Formula	Symmetry	Functional	Result
CsTiMoO₈As	P1̄, No. 2	r2SCAN	E_f -2.23 eV/atom
ordered Mg₀.₂Zn₀.₈Se(112̄0) surface	P3m1, No. 156	r2SCAN	ionization potential 6.04 eV
TlIn7S8	R3m	r2SCAN+rVV10	E_f -0.64 eV/atom
ordered Sn₀.₅Si₀.₅(112̄0) surface	P6₃mc, No. 186	r2SCAN	surface energy γ 0.92 J/m²